Computed values

With r²SCAN, we obtain for ScCo3GeC in P6/mmm, hexagonal a 450 nm reflectance of 50 %, a 550 nm reflectance of 48 %, a 633 nm reflectance of 54 % and a 650 nm reflectance of 54 %.